SiO<sub>2</sub> [R-3], gallium-for-silicon substitution, x_Ga = 16.7% / LDA / net spin magnetisation per cell 1 Bohr magnetons / highest spin moment of any atom 0.303 Bohr magnetons
SnCo<sub>2</sub>Mn [Fm-3m], zinc-for-cobalt substitution, site fraction 1/16 / r2SCAN / DOS near E<sub>F</sub> (about ±0.4 eV) 0.402 states/eV per atom / spin polarization near the Fermi level 12.69 % / highest spin moment of any atom 3.546 Bohr magnetons
V<sub>6</sub>HfP<sub>4</sub> [P-6m2], neutral vanadium vacancy (11-fold site), 33-site supercell / PBEsol (remark: doubtful: the average over energy may be far from the value at the Fermi level itself, and can even change the other way) / DOS near E<sub>F</sub> (about ±0.4 eV) 0.870 states/eV per atom
InZnF<sub>6</sub> [R-3], (11-20) surface plane, 7.9 Å thick layer / PBEsol / surface energy γ 0.5 J m-2
PtSnS<sub>3</sub>Se [Cm] / r2SCAN+D3(BJ) / cell parameter a 13.15 Å / b 3.634 Å / cell length c 6.288 Å
Al<sub>2</sub>InBP<sub>4</sub> [R3m], neutral antisite phosphorus on the aluminum sublattice (site 1 of 2), 32-site supercell / r2SCAN / average outward relaxation of the first-neighbor shell around the defect -0.004 Å / max. displacement of host atoms 0.083 Å
B2 InRh, tin-for-rhodium substitution, site fraction 1/16 / BEEF-vdW (remark: doubtful: it includes the strain energy of another functional's geometry) / ΔE<sub>sub</sub> 2.7 eV
stannite Cu2CdGeSe4 [I-42m], Cr substituting for Ge, 1 in 5 / r2SCAN / net spin magnetisation per cell 2 Bohr magnetons / highest spin moment of any atom 2.750 Bohr magnetons
Nb<sub>2</sub>SrBa<sub>3</sub>O<sub>9</sub> [P-3m1], gold-for-niobium substitution, site fraction 1/4 / HSE06 / cell parameter a 5.927 Å / cell length c 7.588 Å / mean distance between the dopant and its 3 nearest neighbours 1.942 Å / volume change per atom -1.575 %
Al<sub>7</sub>P<sub>4</sub>Sb<sub>3</sub> [R3], neutral antimony vacancy, 42-atom supercell, referenced to the pure elements / LAK (remark: doubtful: it includes the strain energy of another functional's geometry) / defect formation enthalpy ΔH<sub>f</sub> 3.7 eV
MoScB<sub>2</sub> [Amm2] / r2SCAN / cell parameter a 3.105 Å / b 3.258 Å / cell length c 9.021 Å / calculated density 5.914 g/cm^3 / avg. NN distance r<sub>NN</sub> 2.097 Å / separation of the closest pair of atoms 1.816 Å
In<sub>3</sub>Rh<sub>2</sub>La<sub>3</sub> [P-62m], (10-10) surface plane, 13.2 Å thick layer / HSE06 / computed energy band gap 0.0 eV